* ordered Ba2AlGeAs0.5P0.5 (space group Pm): LDA (remark: doubtful: the gap is so narrow that the bands may be crossed or inverted) computed smallest direct gap 0.197 eV